Calculated properties

At the DFT (r2SCAN) level, a random alloy of Mg1.238Pd0.762Si (space group Fm-3m) (remark: The cell didn't keep the structure that is given, since its atoms moved up to 1.2 Å from their sites, so its values are those of a distorted form) shows a mixing energy of 85.6 meV/atom, an interaction parameter of 0.545 eV per shared site, a net spin moment of 0.00 μB/atom, a density of 4.14 g/cm³ and a volume above Vegard's law of -0.8 %.
According to DFT (r2SCAN), the (210) surface of MoRuP (space group Pnma) (ending in P over Mo) has an outer atoms move out from slab middle (P) of -0.12 Å.
According to r2SCAN+U, SrFe3P3O12(110) (space group Imma, orthorhombic) (outermost layer a half layer of Fe, subsurface O, from the bulk band edges) has an electron affinity of 4.66 eV.
According to r2SCAN+rVV10, Yb3LaS6(10-2) (space group P21/m, monoclinic) (outermost layer La, subsurface S) has an outer atoms move out from slab middle (La) of -0.36 Å.
According to r2SCAN with HSE06 band edges, Ni on Ta's site in Sr2YTaO6 (space group P21/c) has a transition level above valence band (-2/-3) of 3.19 eV and a transition level below conduction band (-2/-3) of 2.28 eV.
According to DFT (r2SCAN), Al8NiSc2(113) (space group P4/mmm, tetragonal) (outermost layer 2 Al, subsurface ScAl) has a work function of 4.44 eV.
At the DFT (r2SCAN) level, the (100) surface of SrPdSnGe2 (space group I4mm) (ending in SrPdSnGe2 over SrPdSnGe2) shows a tensile surface stress averaged over directions of 1.5 N/m.
According to DFT (r2SCAN), cubic zirconia(331) (space group Fm-3m, cubic) (outermost layer O, subsurface Zr, from the bulk band edges) has an ionization energy of 6.20 eV.